| compound | space group | theory | remark | energy of formation [eV per atom] | lab value |
|---|---|---|---|---|---|
| MgYAuCu | F-43m, cubic | r2SCAN | - | -0.5 | - |
| WC-type tantalum monocarbide | - | PBEsol | - | -0.2 | TaC (Fm-3m): formation enthalpy -35 kcal/mol (298 K) |
| cubic Ti3Sb | - | HSE06 | - | -0.4 | - |
| SnSSe | P-3m1, trigonal | vdW-DF3-opt2 | - | -0.4 | - |
| CaY2InN | P4/mmm | r2SCAN | - | -1.1 | - |
| ScAuGaAl4 | P4/mmm, tetragonal | r2SCAN | - | -0.3 | - |
| ordered Si0.75Sn0.25 | Pm-3m, cubic | SevenNet-0 (machine-learned potential) | - | 0.5 | - |
| ordered Sc0.25Ga0.25Al0.5N | Cmmm, orthorhombic | PBEsol | - | -1.2 | - |
| Hf2Ti3VN6 | P-3m1 | HSE06 | doubtful: it includes the strain energy of another functional's geometry | -1.6 | - |
| ZrNbZn | I4mm, tetragonal | N12 | - | 0.0 | - |
| ordered In0.75Ga0.25P0.5Sb0.5 | R3m, rhombohedral | SevenNet-0 (machine-learned potential) | - | -0.2 | - |
| Sc2MoB6 | P6/mmm, hexagonal | LDA | - | -0.9 | - |